Al4GaP4Sb (Cm, monoclinic), neutral missing P atom (v_P) (site 1 of 4), simulation box of 30 atoms by r2SCAN -> mean outward displacement of first-shell atoms from the defect site -0.256 Å, max. displacement of host atoms 0.585 Å
GaCuTa4 (I422, tetragonal), neutral missing Ta atom (v_Ta), simulation box of 24 atoms by r2SCAN -> mean outward displacement of first-shell atoms from the defect site -0.006 Å, max. displacement of host atoms 0.343 Å
In7P3As4 (R3m, rhombohedral), neutral missing In atom (v_In) (site 4 of 7), simulation box of 42 atoms by r2SCAN -> mean outward displacement of first-shell atoms from the defect site -0.209 Å, max. displacement of host atoms 0.281 Å
Rh2PtSn (P4/mmm), neutral Rh-on-Sn antisite, 32-atom cell by r2SCAN -> mean outward displacement of first-shell atoms from the defect site -0.042 Å, max. displacement of host atoms 0.073 Å